{"formula": "KBa2IrO4", "sg": "I4/mmm", "xc": "r²SCAN", "ab-plane effective electron mass [m₀]": 7.0, "me* along c [m₀]": 28}
{"formula": "LaMg2Au4In", "sg": "R-3m", "xc": "r²SCAN", "L*": 84, "a* (CIELAB colour)": -2, "b* coordinate in CIELAB colour space": -1, "C*": 2}
{"formula": "bismuth chromite (BiCrO3)", "sg": "R3m", "xc": "HSE06", "calculated bandgap [eV]": 3.31, "measured": "BiCrO3 (C2/c): band gap 2.7 eV (approximate value)"}
{"formula": "Pt3Bi2Se2", "sg": "I213", "xc": "r²SCAN", "bare Drude plasma energy [eV]": 3.18, "lowest plasmon energy [eV]": 18.71, "absorptance averaged over the solar spectrum in the opaque limit [%]": 47, "visible light transmittance of a 10 nm film [%]": 26, "⟨ε2^inter⟩ (800–2500 nm)": 33}
{"formula": "CeScBr6", "sg": "P-31m", "xc": "r2SCAN+rVV10", "calculated smallest direct gap [eV]": 0.97}
{"formula": "SrSc4Mg5", "sg": "P4/mmm", "xc": "r²SCAN", "number of 3d electrons per scandium atom in filled states": 2.1, "DOS-weighted average of E − EF over occupied Sc 3d states [eV]": -0.88}
{"formula": "NbNiCu", "sg": "Immm", "xc": "r²SCAN", "absorption cross section per unit volume of a small sphere in water from 400 to 700 nm [μm²/μm³]": 9.4, "absorption cross section per unit volume of a small sphere in water from 700 to 1350 nm [μm²/μm³]": 4.4}
{"formula": "SrEuBi4", "sg": "Amm2", "xc": "r2SCAN+rVV10", "heat of formation [eV atom⁻¹]": -0.74}
{"formula": "C22H18CuEr2N2O18", "sg": "P-1", "xc": "r2SCAN+rVV10", "heat of formation [eV atom⁻¹]": -0.87}
{"formula": "C4H6CuO5", "sg": "Pmn21", "xc": "r2SCAN+rVV10", "CB effective mass mn* within the layers [m₀]": 5.3, "density-of-states mass of conduction electrons [m₀]": 8.5, "effective density of states in the conduction band at 300 K [cm⁻³]": 6.2e+20, "energy separation to the next conduction band of the same spin [eV]": 0.00, "spin splitting between the conduction band edges [eV]": 2.45, "hole effective mass mh* [m₀]": 16}
{"formula": "PbCl2-type thorium dioxide", "xc": "r²SCAN", "E above hull [meV per atom]": 134, "E_coh per atom [eV atom⁻¹]": 7.93, "volumetric mass density [g/cc]": 10.65, "spin-orbit-corrected formation energy per atom [eV atom⁻¹]": -4.060, "measured": "ThO2 (Fm-3m): formation enthalpy -1228 kJ/mol (298 K); ThO2 (cubic, Fm-3m): cohesive energy 7.95 eV per atom (atomization enthalpy at 298 K, thermochemical cycle); ThO2 (face-centred cubic, Fm-3m): density 10.05 g/cm³ (calculated from lattice constant)"}
{"formula": "Na2PuF6", "sg": "Immm", "xc": "r2SCAN+U", "E above hull [meV per atom]": 6, "volumetric mass density [g/cc]": 5.49}